When BeCd2ZnS4 [R3m] (-1.2% uniaxial strain along [11-20]) is calculated with DFT-PBEsol, the min. optical phonon freq. at Γ (imag. as negative) is 32.91 cm⁻¹, the average electronic part of the relative permittivity is 6.110 and the n_∞ (orientational average) is 2.472. When wurtzite silicon carbide (+4.5% shear strain between [11-20] and [1-100]) is calculated with DFT-r2SCAN, the min. optical phonon freq. at Γ (imag. as negative) is 267.4 cm⁻¹, the average electronic part of the relative permittivity is 6.609 and the n_∞ (orientational average) is 2.571. Experiment gives unstrained SiC (2H, P63mc) an electronic permittivity of 6.51 (in the basal plane) and a refractive index of 2.6686 (at 500 nm). When tetragonal BaPdSnSi2 (barium palladium tin silicide) [I4mm, tetragonal] is calculated with PET-OMAD-S (machine-learned potential), the min. optical phonon freq. at Γ (imag. as negative) is 78.34 cm⁻¹. We ran PET-OMat-S (machine-learned potential) on Pd3Au [I4/mmm] (-1.5% biaxial strain in the (100) plane) and found that its min. optical phonon freq. at Γ (imag. as negative) is 119.1 cm⁻¹. When BiCuO4 [Cmmm] (-1% biaxial strain in the (001) plane) is calculated with DFT-PBEsol, the min. optical phonon freq. at Γ (imag. as negative) is 106.0 cm⁻¹. We ran DFT-r2SCAN on Al5P2As3 [I-4m2] and found that its min. optical phonon freq. at Γ (imag. as negative) is 82.01 cm⁻¹, its average electronic part of the relative permittivity is 7.845 and its n_∞ (orientational average) is 2.801. When orthorhombic BeHgZnSe3 (beryllium mercury zinc selenide) [Imm2, orthorhombic] (on the lattice of BeHgZnS3) is calculated with DFT-r2SCAN, the min. optical phonon freq. at Γ (imag. as negative) is -26.83 cm⁻¹. When CuO [P42/mmc] (+1.5% biaxial strain in the (100) plane) is calculated with vdW-DF-cx, the min. optical phonon freq. at Γ (imag. as negative) is 149.7 cm⁻¹.